Calculated properties

La₃Mg₂Rh₃ (P6₃/mcm, No. 193) was studied in r2SCAN, where its nearest-neighbour La–Rh distance equals 2.80 Å and its nearest-neighbour Mg–Rh distance equals 2.97 Å.
BrIrLa (P3̄m1, No. 164) was studied in r2SCAN+rVV10, where its unscreened plasma frequency equals 1.07 eV, its rms band velocity at the Fermi level equals 2.25 ×10⁵ m/s, its ρ_0λ product equals 109 ×10⁻¹⁶ Ω m², its minimum plasma frequency equals 0.47 eV, its ω_p,max equals 1.27 eV and its best-axis ρλ equals 76.9 ×10⁻¹⁶ Ω m².
Within r2SCAN, Cu₄PtY (F4̄3m, No. 216) is found to have an absorptive part of the interband relative permittivity at 3 eV of 12 and an absorptive part of the interband relative permittivity at 5 eV of 8.2.
Within r2SCAN, Pd₂RhTa (P4/mmm, No. 123) is found to have an unscreened plasma frequency of 3.05 eV, an rms band velocity at the Fermi level of 6.21 ×10⁵ m/s, a ρ_0λ product of 37.4 ×10⁻¹⁶ Ω m², a minimum plasma frequency of 2.96 eV, an ω_p,max of 3.23 eV and a best-axis ρλ of 35.1 ×10⁻¹⁶ Ω m².
Within r2SCAN, As₃Ba₂PPd₄ (P4̄m2, No. 115) is found to have a formation energy of -0.83 eV per atom.
Within r2SCAN+U, As₂Ba₂FeO₆ (C2/m, No. 12) is found to have a spin splitting between the valence band edges of 0.59 eV and an opposite-spin conduction band edge above the CBM of 0.02 eV.
Within r2SCAN, SrHfCu10 (Pmmm) is found to have a nearest-neighbour Cu–Cu distance of 2.40 Å, a nearest-neighbour Hf–Cu distance of 2.75 Å and a nearest-neighbour Sr–Cu distance of 2.97 Å.
La₃Pt₄Sn₄ (Immm, No. 71) was studied in r2SCAN, where its mean atoms-in-molecules (AIM) charge on La equals 1.64 e, its mean atoms-in-molecules (AIM) charge on Pt equals -1.27 e and its mean atoms-in-molecules (AIM) charge on Sn equals 0.04 e.